First-principles data

TiGeSi (#63) was studied in r²SCAN+rVV10, where its density equals 5.48 g/cm³, its energy relative to the most stable decomposition products equals 36 meV/atom, its E<sub>coh</sub> per atom equals 5.11 eV/atom and its density of states at the Fermi energy equals 0.23 per eV per atom.